Within HISS, a C vacancy near the interface of SiO2 on 4H-SiC(1-100) (5.6 Å into the 4H-SiC from interface 1, at a site bonded to 4 Si) (remark: one site in one model; not converged with the cell's size; an unsure charge correction; the same calculation in HSE06 missed its lab check) is found to have a 0/-3 trap level above the valence band edge of 4H-SiC of 2.80 eV and a -3/-4 trap level above the valence band edge of 4H-SiC of 3.01 eV.